Q: What does LAK + Boltzmann transport with a constant relaxation time give for CsHg₂ (space group Imma) (relaxed using the r2SCAN functional, a the shortest axis and c the longest) (remark: the same calculation in r2SCAN missed its lab check on Hall coefficients for a constant mean free path; a component's sign depends on the scattering that is assumed)?
A: The ordinary Hall effect (OHE) coefficient in a weak a-axis magnetic field at 295 K (negative for electrons) is -7.29 ×10⁻¹⁰ m³/C, the ordinary low-field Hall coefficient R_H for B ∥ b at 295 K (negative for electrons) is -7.84 ×10⁻¹⁰ m³/C, the ordinary Hall resistivity per unit field ρ_H/B at 295 K for weak B along c (negative for electron-like conduction) is -3.14 ×10⁻¹⁰ m³/C and the low-field ordinary Hall constant at 295 K, averaged over field directions (positive if hole-like) is -6.09 ×10⁻¹⁰ m³/C.

Q: What does PBEsol + Boltzmann transport with electron-phonon scattering give for LuSi (space group Cmcm) (axis convention c < a < b) (remark: the same calculation in r2SCAN missed its lab check on Hall coefficients for a constant mean free path; so anisotropic that a polycrystal's value can lie far from the mean)?
A: The ordinary Hall effect (OHE) coefficient in a weak a-axis magnetic field at 295 K (negative for electrons) is 0.730 ×10⁻¹⁰ m³/C, the ordinary low-field Hall coefficient R_H for B ∥ b at 295 K (negative for electrons) is 2.06 ×10⁻¹⁰ m³/C, the ordinary Hall resistivity per unit field ρ_H/B at 295 K for weak B along c (negative for electron-like conduction) is 6.45 ×10⁻¹⁰ m³/C, the low-field ordinary Hall constant at 295 K, averaged over field directions (positive if hole-like) is 3.08 ×10⁻¹⁰ m³/C and the phonon-limited μ_H at 295 K (from directional averages) is 17 cm2/V·s.

Task: estimate the LAK + Boltzmann transport with a constant relaxation time result for CoTe₂ (space group P-3m1) (r2SCAN-optimized geometry) (remark: the same calculation in r2SCAN missed its lab check on Hall coefficients for a constant mean free path; without dispersion, so weakly bound layers or chains may lie too far apart; so anisotropic that a polycrystal's value can lie far from the mean).
Answer: ordinary Hall effect (OHE) coefficient in a weak a-axis magnetic field at 295 K (negative for electrons) 2.65 ×10⁻¹⁰ m³/C, ordinary Hall resistivity per unit field ρ_H/B at 295 K for weak B along c (negative for electron-like conduction) 3.32 ×10⁻¹⁰ m³/C and low-field ordinary Hall constant at 295 K, averaged over field directions (positive if hole-like) 2.87 ×10⁻¹⁰ m³/C

Task: estimate the PBEsol + Boltzmann transport with a constant relaxation time result for LaIr₂Ge₂ (space group P4/nmm) (r2SCAN-optimized geometry) (remark: the same calculation in r2SCAN missed its lab check on Hall coefficients for a constant mean free path; a component's sign depends on the scattering that is assumed; so anisotropic that a polycrystal's value can lie far from the mean).
Answer: ordinary Hall effect (OHE) coefficient in a weak a-axis magnetic field at 295 K (negative for electrons) 5.28 ×10⁻¹⁰ m³/C, ordinary Hall resistivity per unit field ρ_H/B at 295 K for weak B along c (negative for electron-like conduction) 0.037 ×10⁻¹⁰ m³/C and low-field ordinary Hall constant at 295 K, averaged over field directions (positive if hole-like) 3.53 ×10⁻¹⁰ m³/C

Q: What does r2SCAN with spin–orbit coupling + Boltzmann transport with a constant mean free path give for AlB2-type YSi₂ (r2SCAN-optimized geometry) (remark: the same calculation in r2SCAN missed its lab check; the lattice has imaginary phonons at 295 K in one or more functionals; the mean Hall coefficient's sign depends on the scattering that is assumed)?
A: The ordinary Hall effect (OHE) coefficient in a weak a-axis magnetic field at 295 K (negative for electrons) is -0.325 ×10⁻¹⁰ m³/C, the ordinary Hall resistivity per unit field ρ_H/B at 295 K for weak B along c (negative for electron-like conduction) is 0.794 ×10⁻¹⁰ m³/C and the low-field ordinary Hall constant at 295 K, averaged over field directions (positive if hole-like) is 0.048 ×10⁻¹⁰ m³/C.

Task: estimate the r2SCAN with spin–orbit coupling + Boltzmann transport with a constant mean free path result for Heusler LiRhGa₂ (r2SCAN-optimized geometry) (remark: the same calculation in r2SCAN missed its lab check).
Answer: weak-field ordinary Hall coefficient at 295 K 0.575 ×10⁻¹⁰ m³/C

Q: What does HSE06 + Boltzmann transport with a constant mean free path give for YPdGe (space group Imm2) (r2SCAN structure, axes a < c < b) (remark: the same calculation in r2SCAN missed its lab check; so anisotropic that a polycrystal's value can lie far from the mean)?
A: The ordinary Hall effect (OHE) coefficient in a weak a-axis magnetic field at 295 K (negative for electrons) is -0.191 ×10⁻¹⁰ m³/C, the ordinary low-field Hall coefficient R_H for B ∥ b at 295 K (negative for electrons) is 6.98 ×10⁻¹⁰ m³/C, the ordinary Hall resistivity per unit field ρ_H/B at 295 K for weak B along c (negative for electron-like conduction) is 5.56 ×10⁻¹⁰ m³/C and the low-field ordinary Hall constant at 295 K, averaged over field directions (positive if hole-like) is 4.12 ×10⁻¹⁰ m³/C.

Task: estimate the r2SCAN with spin–orbit coupling + Boltzmann transport with a constant relaxation time result for BaNi2P2 (space group I4/mmm) (r2SCAN structure) (remark: the same calculation in r2SCAN missed its lab check on Hall coefficients for a constant mean free path; a component's sign depends on the scattering that is assumed; so anisotropic that a polycrystal's value can lie far from the mean).
Answer: ordinary Hall effect (OHE) coefficient in a weak a-axis magnetic field at 295 K (negative for electrons) -0.789 ×10⁻¹⁰ m³/C, ordinary Hall resistivity per unit field ρ_H/B at 295 K for weak B along c (negative for electron-like conduction) -0.260 ×10⁻¹⁰ m³/C and low-field ordinary Hall constant at 295 K, averaged over field directions (positive if hole-like) -0.613 ×10⁻¹⁰ m³/C